Simulation summary

According to rev-vdW-DF2//r2SCAN+rVV10, a neutral C atom on Si's site in clean Si(001)-2×1, calculated in a cell of four dimers (1.18 nm² supercell) (remark: r2SCAN+rVV10 missed its lab check) has a segregation energy from the ninth atomic layer to the top atomic layer (negative if favourable) of -0.65 eV, a segregation energy from the ninth atomic layer to the second atomic layer (negative if favourable) of -0.14 eV, a segregation energy from the ninth atomic layer to the third atomic layer (between the dimer rows) (negative if favourable) of 0.42 eV, a segregation energy from the ninth atomic layer to the third atomic layer (under a dimer row) (negative if favourable) of -0.62 eV, a segregation energy from the ninth atomic layer to the fourth atomic layer (between the dimer rows) (negative if favourable) of 0.34 eV and a segregation energy from the ninth atomic layer to the fourth atomic layer (under a dimer row) (negative if favourable) of -0.59 eV. At the r2SCAN+rVV10 level, a neutral P atom on Si's site in Si(001)-(2×1)-H surface (2.36 nm² surface cell) (remark: this method missed its lab check) shows a segregation energy from the ninth atomic layer to the top atomic layer (negative if favourable) of 0.16 eV, a segregation energy from the ninth atomic layer to the second atomic layer (negative if favourable) of -0.02 eV, a segregation energy from the ninth atomic layer to the third atomic layer (between the dimer rows) (negative if favourable) of 0.25 eV, a segregation energy from the ninth atomic layer to the third atomic layer (under a dimer row) (negative if favourable) of -0.15 eV, a segregation energy from the ninth atomic layer to the fourth atomic layer (between the dimer rows) (negative if favourable) of 0.16 eV and a segregation energy from the ninth atomic layer to the fourth atomic layer (under a dimer row) (negative if favourable) of -0.09 eV. According to r2SCAN+rVV10, a neutral Ge atom on Si's site in clean Si(001)-2×1, strained by +3.0% in its plane (2.51 nm² cell) (remark: this method missed its lab check) has a segregation energy from the ninth atomic layer to the top atomic layer (negative if favourable) of -0.29 eV, a segregation energy from the ninth atomic layer to the second atomic layer (negative if favourable) of -0.01 eV, a segregation energy from the ninth atomic layer to the third atomic layer (between the dimer rows) (negative if favourable) of -0.05 eV, a segregation energy from the ninth atomic layer to the third atomic layer (under a dimer row) (negative if favourable) of 0.05 eV, a segregation energy from the ninth atomic layer to the fourth atomic layer (between the dimer rows) (negative if favourable) of -0.04 eV and a segregation energy from the ninth atomic layer to the fourth atomic layer (under a dimer row) (negative if favourable) of 0.02 eV. At the r2SCAN+rVV10 level, a neutral As atom on Si's site in H-covered Si(001)-2×1, strained by −3.0% in its plane (2.22 nm² surface cell) (remark: this method missed its lab check) shows a segregation energy from the ninth atomic layer to the top atomic layer (negative if favourable) of 0.46 eV, a segregation energy from the ninth atomic layer to the second atomic layer (negative if favourable) of 0.06 eV, a segregation energy from the ninth atomic layer to the third atomic layer (between the dimer rows) (negative if favourable) of 0.20 eV, a segregation energy from the ninth atomic layer to the third atomic layer (under a dimer row) (negative if favourable) of -0.01 eV, a segregation energy from the ninth atomic layer to the fourth atomic layer (between the dimer rows) (negative if favourable) of 0.10 eV and a segregation energy from the ninth atomic layer to the fourth atomic layer (under a dimer row) (negative if favourable) of 0.00 eV. At the rev-vdW-DF2//r2SCAN+rVV10 level, a neutral Sb atom on Si's site in Si(001)-(2×1)-Cl surface (2.36 nm² surface cell) (remark: r2SCAN+rVV10 missed its lab check) shows a segregation energy from the ninth atomic layer to the top atomic layer (negative if favourable) of 0.21 eV, a segregation energy from the ninth atomic layer to the second atomic layer (negative if favourable) of -0.07 eV, a segregation energy from the ninth atomic layer to the third atomic layer (between the dimer rows) (negative if favourable) of -0.04 eV, a segregation energy from the ninth atomic layer to the third atomic layer (under a dimer row) (negative if favourable) of 0.05 eV, a segregation energy from the ninth atomic layer to the fourth atomic layer (between the dimer rows) (negative if favourable) of -0.09 eV and a segregation energy from the ninth atomic layer to the fourth atomic layer (under a dimer row) (negative if favourable) of 0.09 eV. According to rev-vdW-DF2//r2SCAN+rVV10, a neutral Sb atom on Ge's site in clean Ge(001) 2×1 (1.28 nm² surface cell) (remark: r2SCAN+rVV10 missed its lab check) has a segregation energy from the ninth atomic layer to the top atomic layer (negative if favourable) of -1.01 eV, a segregation energy from the ninth atomic layer to the second atomic layer (negative if favourable) of -0.52 eV, a segregation energy from the ninth atomic layer to the third atomic layer (between the dimer rows) (negative if favourable) of -0.33 eV, a segregation energy from the ninth atomic layer to the third atomic layer (under a dimer row) (negative if favourable) of -0.33 eV, a segregation energy from the ninth atomic layer to the fourth atomic layer (between the dimer rows) (negative if favourable) of -0.29 eV and a segregation energy from the ninth atomic layer to the fourth atomic layer (under a dimer row) (negative if favourable) of -0.26 eV. According to rev-vdW-DF2//r2SCAN+rVV10, a neutral Sn atom on Si's site in biaxially strained (+1.5%) clean Si(001)-(2×1) (2.44 nm² surface cell) (remark: r2SCAN+rVV10 missed its lab check) has a segregation energy from the ninth atomic layer to the top atomic layer (negative if favourable) of -1.00 eV, a segregation energy from the ninth atomic layer to the second atomic layer (negative if favourable) of -0.33 eV, a segregation energy from the ninth atomic layer to the third atomic layer (between the dimer rows) (negative if favourable) of -0.34 eV, a segregation energy from the ninth atomic layer to the fourth atomic layer (between the dimer rows) (negative if favourable) of -0.24 eV, a segregation energy from the ninth atomic layer to the fourth atomic layer (under a dimer row) (negative if favourable) of 0.12 eV and a segregation energy from the ninth atomic layer to the sixth atomic layer (negative if favourable) of -0.02 eV.